{"formula": "ordered TaNbCTe₀.₅S₀.₅", "sg": "No. 25", "case": "uniaxial [010] strain of +2%", "xc": "DFT (PBE)", "near-Fermi-level density of states (DOS, window half-width ≈ 0.2 eV) [states/eV per atom]": 0.314, "energy relative to the unstrained structure [meV/atom]": 4.623, "stress along the uniaxial loading direction (positive for tension) [GPa]": 5.392}